Calculated properties

Q: What does DFT-r2SCAN give for CaCu<sub>3</sub>Sn<sub>4</sub>O<sub>12</sub> (Im-3, No. 204)?
A: The ΔE<sub>f</sub> is -1.66 eV atom⁻¹.

Q: What does r2SCAN+rVV10 give for rhombohedral perovskite BiAlO<sub>3</sub>?
A: The ΔE<sub>f</sub> is -2.35 eV atom⁻¹.